Simulation summary

diffusion of the interstitial B along the Σ5 (310)[001] symmetric tilt grain boundary in CsCl-type RuAl
functional: r²SCAN
remark: not checked against measurements
energy change on moving the defect from bulk RuAl to the boundary (negative if energetically favourable): -1.35 eV

diffusion of the pair of substitutional S and a vacancy on Ru sites along the coincidence interface of RuAl(110) with Ti(0001), matched at 10:18 surface cells, rotated by 5.3°, Ti strained by -2.2% and -4.2%
functional: RPBE
remark: the same calculation in r2SCAN missed its lab check; an idealized interface; metastable, as the host can rebuild around the defect; the defect's lowest form includes an antisite, and might come apart
energy change on moving the defect from bulk RuAl to the boundary (negative if energetically favourable): -1.13 eV

diffusion of the interstitial C along the coincidence interface of RuAl(110) with N-terminated TiN(111), matched at 13:21 surface cells, rotated by 11.3°, TiN strained by 1.7% and -1.2%
functional: GGA-PBEsol
remark: the same calculation in r2SCAN missed its lab check; an idealized interface
energy change on moving the defect from bulk RuAl to the boundary (negative if energetically favourable): -0.33 eV